compound, symmetry, case, theory, V/N [Å^3/atom]
CdHgSeTe, P3m1, -, PBE, 33.8
monoclinic Bi4Sb2Te9, #12, +1.5% (001) biaxial strain, PET-OMat-S+D3(BJ) (machine-learned potential), 33.7